Calculated properties

We ran r²SCAN+U on CuMn2F6 [Cc] (remark: the magnetic order is undecided) and found that its largest atomic moment is 4.27 μB, its magnetisation is 0.00 T and its lead of parallel spins over the best other order is -32.7 meV per magnetic atom.
When LiAg<sub>2</sub>VO<sub>4</sub> [P-42c] is calculated with r²SCAN+rVV10, the formation energy is -1.6 eV per atom.
We ran r²SCAN on CoNi<sub>5</sub> [P-62m] and found that its density is 9.26 g/cm³, its energy above competing phases is 34 meV/atom, its cohesive energy is 4.64 eV/atom and its states at Fermi level is 1.21 per eV per atom.
As measured, NaMnP (P4/nmm) has a density of 3.13 g/cm³ (Cu2Sb type, measured density). When NaMnP [P4/nmm] is calculated with r²SCAN+rVV10, the density is 3.27 g/cm³ and the cohesive energy is 3.41 eV/atom.
When Ba<sub>3</sub>HgTa<sub>2</sub>O<sub>9</sub> [P-3m1] is calculated with HSE, the volume is 15 Å³ per atom.
We ran r²SCAN on LiBiSe<sub>2</sub> [I4<sub>1</sub>/amd] and found that its density is 6.34 g/cm³, its energy above competing phases is 26 meV/atom and its cohesive energy is 3.02 eV/atom.
When Cs<sub>2</sub>Cd<sub>3</sub>Te<sub>4</sub> [Ibam] is calculated with r²SCAN+rVV10, the bulk modulus is 20 GPa.
We ran GGA-PBE on Cs<sub>3</sub>Cr<sub>2</sub>I<sub>9</sub> [R3m] and found that its magnetic moment is 0.0 μB per atom.
When MnVSe<sub>2</sub> [R-3m] is calculated with r²SCAN, the formation energy is -0.9 eV per atom.
When PCl<sub>3</sub> [Pnma] is calculated with r²SCAN+D4, the density is 2.02 g/cm³ and the energy above competing phases is -98 meV/atom.
When Hf2Pt2Au [P4/mbm] is calculated with GGA-PBE, the volume is 19 Å³ per atom.
We ran HSE on Cs<sub>2</sub>Cr<sub>7</sub>O<sub>16</sub> [P-42m] and found that its theoretical band gap is 1.8 eV.
When UV<sub>2</sub>O<sub>6</sub> [P-1] is calculated with r²SCAN+U, the largest atomic moment is 1.10 μB and the magnetisation is 0.45 T.
When BaCdTe<sub>2</sub> [Pnma] (spin-restricted) is calculated with r²SCAN+rVV10, the density is 5.80 g/cm³ and the cohesive energy is 3.42 eV/atom.
We ran PBE, from the elastic constants on Ca<sub>2</sub>Pd<sub>2</sub>Zn [Immm] and found that its longitudinal sound speed of a polycrystal is 4.25 km/s, its shear sound speed of a polycrystal is 2.23 km/s and its Debye temperature from the elastic constants is 264 K.
When double perovskite La<sub>2</sub>CuRuO<sub>6</sub> is calculated with r²SCAN, the spin polarisation of a current along its best direction is 0.0 %, the largest altermagnetic splitting is 0.00 eV, the mean altermagnetic splitting is 0.000 eV and the lead of the best altermagnetic order over the best other is -30.2 meV per magnetic atom.